Task: estimate the SevenNet-l3i5 (machine-learned potential) result for PdPt2Si3 (space group P4mm) (remark: without LO-TO splitting).
Answer: ω_max(Γ) 367 cm-1

Task: estimate the GGA-PBE result for HgPt2Te3 (space group P-3m1, #164).
Answer: D(E) averaged from about 0.4 eV below to about 0.4 eV above EF 0.246 states/eV per atom

Q: What does GGA-PBEsol give for ordered Sn0.5Ge0.5O2 (space group Cmmm, #65) (uniaxial strain ∥ [010]: -1.2%)?
A: The theoretical VBM–CBM gap is 1.02 eV.

Q: What does GGA-PBEsol give for otavite (CdCO3) (under biaxial strain of -1.5% in the (10-10) plane)?
A: The hole effective mass mh* harmonically averaged over directions is 1.614 m_0.

Q: What does GGA-PBE give for SnInAg2 (space group Cmmm, #65)?
A: The bulk modulus K is 64 GPa.

Task: estimate the HSE06@PBE result for ordered MoSe0.5Te1.5 (space group P3m1, #156) (under biaxial strain of +0.75% in the (0001) plane).
Answer: theoretical VBM–CBM gap 0.83 eV

Q: What does PET-OMat-S (machine-learned potential) give for MoNbAs2 (space group P-6m2, #187) (strained +1.2% in shear between [1-100] and [11-20])?
A: The ΔE vs. the undeformed cell is 0.447 meV per atom and the τ_shear is 0.748 GPa.

Q: What does GGA-PBEsol give for B2 NiTi (space group Pm-3m)?
A: The D_calc is 6.764 g/cm^3, the mean distance to the closest neighbouring atom is 2.571 angstrom, the a-axis length is 2.969 angstrom and the Ni-site bond length averaged over the 8 nearest neighbours is 2.571 angstrom.
When it is measured, the density is 6.45 g/cm³ (high-temperature phase, Nitinol, near-equiatomic) and a = 3.01 Å (CsCl type).